First-principles data

| formula | system | functional | remark | log10 of an upper bound on the high-pressure rate constant in s⁻¹ (200 °C) | log10 of an upper bound on the high-pressure rate constant in s⁻¹ (300 °C) | log10 of an upper bound on the high-pressure rate constant in s⁻¹ (400 °C) |
|---|---|---|---|---|---|---|
| gas-phase reaction ZnCl(OiPr) → Zn(OiPr) + Cl | - | a collision-limit estimate on CCSD(T)//PBE0-D3(BJ) | not checked against measurements | -31.7 | -23.2 | -17.3 |
| gas-phase reaction Y(allyl)3 → Y(allyl)2 + allyl | - | a collision-limit estimate on ωB97M(2)//PBE0-D3(BJ) | not checked against measurements | -14.2 | -8.2 | -4.0 |
| the gas-phase reaction Hf(OMe)3(OiPr) → Hf(OMe)3 + OiPr | - | a collision-limit estimate on CCSD(T)//PBE0-D3(BJ) | not checked against measurements | -35.0 | -25.1 | -18.2 |
| gas-phase reaction Co(MeCp)(cod) → Co(MeCp) + cod | cod: 1,5-cyclooctadiene | a collision-limit estimate on ωB97M-V//PBE0-D3(BJ) | not checked against measurements; unsure, as CCSD(T) disagrees | -4.9 | -0.3 | 2.9 |
| gas-phase reaction TaF4I → TaF3I + F | - | a collision-limit estimate on r²SCAN-D4//PBE0-D3(BJ) | not checked against measurements | -45.4 | -34.4 | -26.6 |
| gas-phase reaction HfBr3 → HfBr2 + Br | - | a collision-limit estimate on ωB97M(2)//PBE0-D3(BJ) | not checked against measurements | -31.8 | -23.4 | -17.6 |
| gas-phase reaction SiF3(acac) → SiF3 + acac | acac: acetylacetonato | a collision-limit estimate on PBE0-D3(BJ) | not checked against measurements | -28.6 | -20.0 | -14.0 |
| gas-phase reaction CrO2H2 → CrO2H + H | - | a collision-limit estimate on ωB97M-V//PBE0-D3(BJ) | not checked against measurements | -5.9 | -1.9 | 0.9 |
| the gas-phase reaction Ga(MeCp) → Ga + MeCp | - | a collision-limit estimate on PBE0-D3(BJ) | not checked against measurements | -20.0 | -13.5 | -9.0 |
| gas-phase reaction SiCl3(NHMe) → SiCl3 + NHMe | - | a collision-limit estimate on ωB97M-V//PBE0-D3(BJ) | not checked against measurements | -29.4 | -21.0 | -15.1 |
| gas-phase reaction Ti(NMe2)3(NEt2) → Ti(NMe2)2(NEt2) + NMe2 | - | a collision-limit estimate on ωB97M(2)//PBE0-D3(BJ) | not checked against measurements | -18.1 | -11.5 | -6.9 |
| the gas-phase reaction TaF2(OH)3 → TaF2(OH)2 + OH | - | a collision-limit estimate on ωB97M(2)//PBE0-D3(BJ) | not checked against measurements | -34.8 | -25.5 | -19.0 |